{"compound": "alpha-cristobalite SiO2 (101) surface carrying 4.9 × 10¹⁴ single silanols/cm²", "system": "band of the C-C stretch of CH bonded to two C and Ru (mixed with the bend of CH bonded to two C and Ru; the lower in wavenumber of 2 such; 2 modes per cell) at the reacting site before the step O-Ru(EtCp)* + N2H4 → O-Ru(NHNH2)* + EtCpH (earlier: Ru(EtCp)(dmpd) binds at O-H and loses dmpd as Hdmpd; dmpd = 2,4-dimethylpentadienyl), 1.6 nm² surface cell", "method": "r2SCAN+rVV10", "average length of the stretching bonds [Å]": 1.434, "bond-projected interatomic force constant in Cartesian coordinates [eV/Å²]": 27.6, "share of the assigned vibration in the band [%]": 60}
{"compound": "InF3 surface with (01-12) orientation", "system": "reaction In* + 3 F* + CH3CN(g) → In vacancy + InF3(CH3CN)(g) at a top In atom (originally bonded to 6 F), 1.17 nm² supercell", "method": "RPBE//r2SCAN+rVV10", "remark": "not checked against measurements", "energy change of the overall reaction per etched atom [eV]": 2.50}
{"compound": "ferroelectric orthorhombic HfO2", "system": "oxygen self-interstitial, total magnetization (μB): 0 for q = 0, 1 for q = -1", "method": "HISS", "remark": "one charge is never the lowest (negative U)", "mass-weighted displacement ΔQ between charge states 0 and -1 [amu^½ Å]": 4.16, "largest single-atom relaxation between charge states 0 and -1 [Å]": 0.43}
{"compound": "gas-phase protolysis Co(acac)2 + H2O2 → Co(acac)(OOH) + Hacac", "system": "Hacac: acetylacetone (enol), acac: acetylacetonate", "method": "collision-limit rate theory on ωB97M-V//ωB97X-D3(BJ)", "remark": "this method missed its lab check on rates; no saddle was found, and the real rate may be far lower", "log10 of an upper bound on the fraction of collisions that lead to reaction at 100 °C in the high-pressure limit": -12.3, "log10 of an upper bound on the fraction of collisions that lead to reaction at 200 °C in the high-pressure limit": -9.3, "log10 of an upper bound on the fraction of collisions that lead to reaction at 300 °C in the high-pressure limit": -7.3, "log10 of an upper bound on the fraction of collisions that lead to reaction at 400 °C in the high-pressure limit": -5.9}
{"compound": "amorphous GaZnO_x (Ga/Zn = 1/1)", "system": "O atom (bonded to 3 Ga; 3.53 Å from the defect) at an O vacancy (charge +2; the missing O was bonded to 2 Ga and 1 Zn; nearest metals Ga at 2.7 Å, Ga at 3.2 Å, Ga at 3.3 Å, Zn at 3.4 Å and Ga at 3.5 Å)", "method": "LAK on r2SCAN geometries", "remark": "such values missed their lab check; a learned potential made the glass; includes a lasting rearrangement of the glass", "C_Q(¹⁷O) [MHz]": 4.98}
{"compound": "single Cl-for-O substitution in an amorphous oxide with cation composition In:Ga:Zn = 3:2:1", "system": "site-averaged", "method": "HSE06 hybrid DFT", "remark": "a learned potential made the glass; not checked against measurements", "energy of reaction of ½Cl2 with the oxygen vacancy of charge +2 to give a filled site of charge +1 (Fermi level at the bottom of the conduction band, negative if energetically favourable) [eV]": -1.95}
{"compound": "amorphous In-Ga-Zn-O (In:Ga:Zn = 1:3:2)", "system": "mean spectrum of 8 random O atoms, undefected host, quenched structure no. 7, broadening width 1 eV, energies corrected to reproduce the experimental peak in ZnO", "method": "r2SCAN with a full core hole", "remark": "not checked against measurements; a learned potential made the glass", "absolute height of the 1st of 2 peaks in the oxygen K-edge absorption spectrum [Mb]": 1.03, "cross section at the 2nd of 2 maxima in the O K-edge NEXAFS [Mb]": 0.91}
{"compound": "hexagonal Ta2AlC", "space_group": "P63/mmc", "system": "germanium diffusing by the vacancy mechanism, substitutional on the Al site, paired with V_Al", "method": "RPBE on r2SCAN geometries", "remark": "not checked against measurements", "solute–vacancy binding enthalpy at 0 K (positive when the pair is bound) [eV]": 0.22}
{"compound": "Cu(hfac)(vtms) adsorbed on Al-terminated θ-CuAl2(001) precovered with 5.5 C2H5 per nm²", "system": "1.83 nm² cell, hfac: hexafluoroacetylacetonate, vtms: vinyltrimethylsilane, SiC5H12", "method": "rev-vdW-DF2", "remark": "this method missed its lab check on clean surfaces; the surface itself rearranges; it may split as it lands", "adsorbate binding energy (negative = attractive) [eV]": -0.85}
{"compound": "P6_3mc AlN with a substitutional C_Al concentration of 6.7×10²⁰ cm⁻³ (1.39% of Al sites)", "system": "neutral-dopant supercell, cell held at the pristine r2SCAN lattice, mirror-only site symmetry, spin-orbit coupling omitted", "method": "r2SCAN meta-GGA", "remark": "not checked against measurements; another form is close in energy, and other methods may prefer it", "calculated mean in-gap impurity-band position ⟨EIB⟩ − E_VBM (minority spin) [eV]": 0.94, "calculated bottom of the dopant-induced minority-spin band in the bandgap, referenced to the top of the valence band [eV]": 0.93, "calculated top of the spin-down (minority) in-gap impurity band, referenced to the valence band top [eV]": 0.95, "electron filling of the in-gap impurity band (minority spin) [%]": 100, "percentage carbon character of the dopant-induced in-gap band in the minority spin channel [%]": 0.0, "contribution of the atoms neighboring C to the minority-spin in-gap impurity band [%]": 68}
{"compound": "vacancy-compensated Sc-doped rocksalt Zn0.67Mg0.33O (Sc on 4.17% and vacancies on 2.08% of all cation sites)", "system": "zero pressure, one Zn29Mg16Sc2O48 SQS", "method": "HSE06 on r2SCAN+rVV10 geometries", "remark": "this method missed its lab check", "calculated bandgap (counting any defect levels) [eV]": 3.64}
{"compound": "O vacancy plus H close to the interface between monoclinic-phase HfO2(001) and amorphous SiO2", "system": "distance to interface 2 = 0.8 Å, in m-HfO2", "method": "HSE06 hybrid DFT", "remark": "one site in one model; the defect moves or rebonds away from this site; the passivant doesn't stay bonded at the defect; includes a wider rearrangement of the stack; its depth differs with its charge; not checked against measurements", "binding energy (positive if bound) relative to interstitial H 4.7 Å into the monoclinic HfO2 (Fermi level at the VBM of monoclinic HfO2) [eV]": 0.30, "binding energy (positive if bound) relative to interstitial H 4.7 Å into the monoclinic HfO2 (Fermi level at mid-gap of monoclinic HfO2) [eV]": 0.30}